vdW-DF gives the (001) surface of TaNbC2 [I41/amd] (4.4 Å film) (remark: doubtful: it includes the strain energy of another functional's geometry) a surface energy of 1.61 J/m². r²SCAN gives a (110)-oriented surface of Sc4ZrNi5 [P4/mmm, no. 123] (4.4-Å-thick slab) a surface energy of 1.34 J/m². LDA gives a (100)-oriented surface of Pt5Al [C2/m, no. 12] (11.5-Å-thick slab) a density of states within about 0.2 eV of the Fermi level of 0.830 states/eV per atom. r2SCAN+SOC predicts that an Y substitutional on Ta (Y_Ta) in TaB2 [P-3m1, no. 164] (1/18 substitution) has a substitution energy of -0.23 eV. TM gives Ti2Mo8Ge3Si3 [P1, no. 1] a density of states within about 0.4 eV of the Fermi level of 0.588 states/eV per atom. r2SCAN+D3(BJ)-ATM predicts that In4Al7GeP12 [P1, no. 1] (near configuration) has a calculated widest gap near the Fermi level of 1.091 eV and a calculated gap between filled and empty levels of 0.381 eV. optB86b-vdW predicts that a (11-20)-oriented surface of NiAuSnSb [P3m1, no. 156] (8.2-Å-thick slab) has a density of states within about 0.2 eV of the Fermi level of 0.619 states/eV per atom. r²SCAN gives a neutral Ir vacancy (V_Ir) in ZrTiFe2Ir2Al2 [P-4m2, no. 115] (32-atom host supercell, chemical potentials taken from the elemental phases) (remark: doubtful: a missing or small moment may come from starting with too little spin, or none) a formation energy of 3.85 eV. r²SCAN predicts that a (11-20)-oriented surface of MnCo3 [P-6m2, no. 187] (4.9-Å-thick slab) has a magnetic moment of 2.38 μB per atom. PBEsol gives Zr2TiRe8Al [P3m1, no. 156] a density of states within about 0.4 eV of the Fermi level of 0.792 states/eV per atom and an energy of mixing from Ti3Re8Al and Zr3Re8Al in the P3m1 structure of -0.863 meV/atom. PBEsol predicts that a (001)-oriented surface of HfS2 [Fd-3m, no. 227] (10.2-Å-thick slab) has a surface energy of 0.61 J/m². r2SCAN+rVV10 predicts that MoW5S3Te9 [P3, no. 143] (near configuration) has an interaction energy of the pair (negative for attraction) of 0.008 eV. HSE06 predicts that a N substitutional on S (N_S) (site 3 of 4) in Ca2GeS4 [P21, no. 4] (1/16 substitution) has a calculated widest gap near the Fermi level of 2.460 eV, a calculated gap between filled and empty levels of 2.460 eV, a net spin moment of the cell of 1 μB and a largest spin moment on one atom of 0.628 μB. LDA gives the (0001) surface of Cu3In2 [P-3m1] (21.5 Å film) (remark: doubtful) a density of states within about 0.2 eV of the Fermi level of 0.325 states/eV per atom. HISS predicts that a (11-20)-oriented surface of Bi2Sb2Te3 [R-3m, no. 166] (8.7-Å-thick slab) has an ionization energy of 4.61 eV. HSE06 gives ZrVB4 [P6/mmm] a density of states within about 0.4 eV of the Fermi level of 0.262 states/eV per atom.